| formula | symmetry | system | functional | result |
|---|---|---|---|---|
| Al | I4/mmm | - | HSE06 | electronic DOS in a window of about ±0.4 eV centered on the Fermi energy 0.345 states/eV per atom |
| Ba1 Cu1 Sc1 Te3 | P2_1/m, No. 11 | (010) surface, 8.5 Å film | HISS+SOC | calculated direct band gap 2.197 eV |